Compound & Space group & System & Functional & Remark & Result \\
\hline
La3AlCrTe7 & #173 & - & r²SCAN & the magnetic order is undecided & magnetic moment per atom 0.33 Bohr magnetons per atom \\
PbNiO2 & #15 & - & r2SCAN+U & - & G-modulus 14 GPa; modulus of elasticity in tension 35 GPa \\
uzonite (As4S5) & - & (11-1) surface plane & r2SCAN+rVV10 & - & surface energy γ 0.18 J/m2 \\
RuAs4 & #2 & - & r²SCAN & - & compression modulus 118 GPa \\
Ag3PbGe4P6 & #42 & - & r²SCAN & - & average volume per atom 20.7 Å^3/atom \\
NaSn6As7 & #148 & - & r²SCAN & - & G-modulus 40 GPa; modulus of elasticity in tension 98 GPa \\
(211)-oriented MoTc2Si surface & #123 & - & PBEsol & - & WF 4.46 eV \\
NaBH4 & #137 & - & r2SCAN+rVV10 & - & G-modulus 13 GPa; modulus of elasticity in tension 34 GPa \\